Within a collision-limit estimate on r²SCAN-D4//PBE0-D3(BJ), the gas-phase reaction Hf(NHtBu)(OMe)3 → Hf(OMe)3 + NHtBu (remark: not checked against measurements) is found to have a log10 of an upper bound on the high-pressure rate constant in s⁻¹ (200 °C) of -20.8, a log10 of an upper bound on the high-pressure rate constant in s⁻¹ (300 °C) of -13.3 and a log10 of an upper bound on the high-pressure rate constant in s⁻¹ (400 °C) of -8.1.
Within PBE0-D3(BJ)/SMD//B3LYP-D4, the aqueous cleavage of the Al-O bond of [Al(OH)3-OSi(OH)3]⁻ (a cluster model of a silicate of Al) by acid hydrolysis with H3O⁺ (3 further explicit waters, etchant at 1 mol/L, hydrolysis) (remark: this method missed its lab check; the change with temperature is unreliable; the metal has fewer neighbors than in many solids, so may react far more easily than its film; the metal may hold too few waters; ωB97M-V's barriers on metals are below measured ones; forms with a further bridge, which can be much lower, were left out) is found to have a log10 of the Eyring rate per bond in s⁻¹ (80 °C, 1 mol/L of etchant) of 5.8 and a log10 of the Eyring rate per bond in s⁻¹ (160 °C, 1 mol/L of etchant) of 7.0.
bond cleavage in SiH2CH3* yielding CH3* and SiH2* on the Sc/Si-terminated (010) facet of ScSi (axes chosen so that c < a < b) was studied in harmonic transition-state theory on r²SCAN+rVV10//rev-vdW-DF2 (remark: the same calculation in rev-vdW-DF2 missed its lab check on barriers; the program warned about an electronic state), where its log10 of the forward rate constant in s⁻¹ (200 °C) equals 5.2, its log10 of the forward rate constant in s⁻¹ (300 °C) equals 6.3, its log10 of the forward rate constant in s⁻¹ (400 °C) equals 7.1 and its log10 of the backward rate constant in s⁻¹ (300 °C, per site at unit coverages) equals 5.7.
one Sb atom on free-standing graphene with a single C vacancy whose 3 rim atoms are replaced by N (at the transition state for passing through) was studied in r²SCAN+rVV10, where its distance from the sheet's mid-plane equals 0.09 Å, its Bader charge of Sb equals 1.95 e, its Hirshfeld moment of Sb equals 0.00 μB, its net spin moment equals 0 μB, its shortest Sb-N distance equals 1.99 Å and its shortest Sb-C distance equals 2.00 Å.
Within r²SCAN+rVV10, 6.25% Ce-substituted monoclinic ZrO2, P21/c, with dopant layers occupying successive neighbouring cation planes perpendicular to c of the polar phase (variable-cell relaxation to zero stress, Zr30Ce2O64 supercell) is found to have a mean Born effective charge of Ce of 5.54 e, a mean Born effective charge of Zr of 5.33 e and a mean Born effective charge of O of -2.67 e.
Within PBE0-D3(BJ) on r²SCAN+rVV10 geometries, the reaction B-C + H2O → B-OH + H-C of one molecule with one B-C bond in amorphous SiBCN with 8% H (modelled as Si28B24N54C8H10) (at one 1.55 Å bond picked as typical, with the attacked B bonded to 2 N and 1 C, and the leaving C to 2 B and 2 Si at angles of 99°, 111° and 118° to the bond) (remark: the glass is a bond-switching model; this glass's gap and easiest reactions may be those of defects) is found to have a computed gap of the cell at Γ (before the molecule comes) of 4.09 eV, a computed gap of the cell at Γ (with the molecule beside it, before it reacts) of 4.11 eV, a computed gap of the cell at Γ (at the transition state) of 4.09 eV and a computed gap of the cell at Γ (in the product) of 4.08 eV.
Within ωB97M-V//ωB97X-D3(BJ), the gas-phase ligand exchange Al(CH3)2Cl + Si2H6 → AlH(CH3)2 + SiH3SiH2Cl (remark: not checked against measurements) is found to have a reaction enthalpy at 298 K of 86.7 kJ/mol, a Gibbs energy of reaction at 100 °C and 1 bar of 81.0 kJ/mol, a Gibbs energy of reaction at 200 °C and 1 bar of 79.6 kJ/mol, a Gibbs energy of reaction at 300 °C and 1 bar of 78.2 kJ/mol and a Gibbs energy of reaction at 400 °C and 1 bar of 76.8 kJ/mol.
Within CCSD(T)//PBE0-D3(BJ), the gas-phase reaction TaHF4 → TaF4 + H (remark: not checked against measurements) is found to have a bond dissociation enthalpy at 298 K of 290.1 kJ/mol.
Within PBE0-D3(BJ)//ωB97X-D3(BJ), the gas-phase dissociation AlPhCl2 → AlPhCl + Cl (remark: not checked against measurements) is found to have a bond dissociation energy at 0 K of 5.00 eV.
a polar o-phase (Pca21) HfO2 (001) film with 6 layers of metal ions and vacuum on both sides (polar axis along c, under -1.5% biaxial strain, 1 OH⁻ adsorbed on the positive surface and 1 H⁺ on the negative surface per 25 Å² cell) was studied in r²SCAN+rVV10 (remark: not checked against measurements; sensitive to the arrangement of H; the k-mesh can miss a band edge), where its ionisation energy (polarization's positive face) equals 6.33 eV, its ionisation energy (polarization's negative face) equals 6.66 eV, its electron affinity (polarization's positive face) equals 2.61 eV, its electron affinity (polarization's negative face) equals 2.95 eV and its computed band gap (counting any surface states) equals 3.71 eV.
Within r²SCAN+rVV10, Al-substituted m-phase HfO2 (P21/c) with an Al cation fraction of 12.5% and a compensating O-vacancy fraction of 3.12% (Hf28Al4O62 SQS supercell, one configuration, matched to the polar phase's (111) plane at 0% biaxial strain, own lowest-energy orientation) (remark: not checked against measurements) is found to have a mean static permittivity (at fixed strain) of 21.0, a static permittivity normal to the film (at fixed strain, with its long axis at about 55° to the film's normal, its twofold axis at about 55° to the film's normal and the normal within its acute angle) of 17.6, a mean optical permittivity of 4.35, a lowest principal static permittivity (at fixed strain) of 14.8, a middle principal static permittivity (at fixed strain) of 19.3 and a highest principal static permittivity (at fixed strain) of 28.9.
Within LAK on r²SCAN geometries, an In atom (neighbours O at 2.15, 2.18, 2.19, 2.28, 2.29 and 2.34 Å; nearest metal Ga at 3.28 Å; 4.48 Å from the defect) at an O vacancy holding two H (charge +1; as one H on metal and a hydroxyl; the missing O was bonded to 1 In and 2 Ga; nearest metals Ga at 2.0 Å, Ga at 2.2 Å, In at 2.3 Å, Zn at 2.9 Å and Zn at 3.0 Å) in amorphous InGaZnO4 (remark: not checked against measurements; a learned potential made the glass; it may ionize in a larger cell; the isotropic part lacks core polarization; this form is never the stable one in HSE06) is found to have an isotropic ¹¹⁵In hyperfine coupling of 125 MHz, a principal ¹¹⁵In hyperfine value (smallest in size) of 124 MHz, a principal ¹¹⁵In hyperfine value (middle in size) of 124 MHz and a principal ¹¹⁵In hyperfine value (largest in size) of 126 MHz.
gaseous SeH(tBu) (name: (tert-butyl)hydridoselenium) was studied in ωB97M-V//ωB97X-D3(BJ) (remark: not checked against measurements), where its adiabatic ionization energy equals 8.49 eV.
Within r2SCAN meta-GGA, a single silicon atom adsorbed on the Lu/Si-terminated (001) face of LuSi in the CrB structure (ideal truncation of the bulk crystal) (remark: not checked against measurements; this ideal face wouldn't be stable in equilibrium) is found to have a Vineyard attempt frequency (along [100]) of 40 THz and a magnitude of the saddle's imaginary frequency (along [100]) of 3.0 THz.
Within r²SCAN + spin-orbit coupling, YAu2Si2 (I4/mmm) (remark: not checked against measurements) is found to have an electron-phonon coupling constant λ of 0.431, a transport electron-phonon coupling constant λ_tr (along a) of 0.465, a transport electron-phonon coupling constant λ_tr (along c) of 0.416 and a logarithmic average phonon energy ω_log of 12.4 meV.
The reaction O-Hf(OEt)3* → O-HfH(OEt)2* + MeCH=O (β-hydride elimination; following O-H* + Hf(OEt)4 → O-Hf(OEt)3* + EtOH; the grafted Hf is bonded to one O and one OH of the surface) on α-cristobalite SiO2(101) with 4.9 single silanols per nm² (1.63 nm² cell) was studied in transition-state theory on ωB97M-V//r²SCAN+rVV10 (remark: not checked against measurements; the products lie above the transition state; the saddle may be that of another motion), where its log10 of the rate constant of crossing the barrier in s⁻¹ (100 °C) equals -12.5, its log10 of the rate constant of crossing the barrier in s⁻¹ (200 °C) equals -7.2, its log10 of the rate constant of crossing the barrier in s⁻¹ (300 °C) equals -3.7 and its log10 of the rate constant of crossing the barrier in s⁻¹ (400 °C) equals -1.3.